Task: estimate the r²SCAN with the RPA's correction result for a neutral Sn vacancy in KPdSn3 (space group I4mm).
Answer: RPA-corrected E<sub>f</sub>(V_Sn) 1.40 eV